First-principles data

DFT (r2SCAN) predicts that interstitial Ge in amorphous Si2N2O (charge state +1, ground-state site in each structural model, averaged over models) (remark: this method missed its lab check; a learned potential made the glass; the guest binds to a flaw of the glass in some cells) has a distance from Ge to its nearest atom of 1.83 Å.
DFT (r2SCAN) predicts that Ge substituting for C at the Lomer dislocation in carbon [Fd-3m, #227] (Burgers vector 1/2⟨110⟩, line along ⟨110⟩, glide plane (001), core structure: 5/7 ring, one defect per 10.1 Å of line) (remark: the crystal between the cell's cores is strongly sheared) has a distance from Ge to its nearest atom (at the core, charge 0) of 1.85 Å, a Löwdin charge of Ge (at the core, charge 0) of 0.91 e, a distance of its best site from the core's centre (charge 0) of 1.4 Å and an excess Voronoi volume of its best site in the clean core (charge 0) of 29.4 %.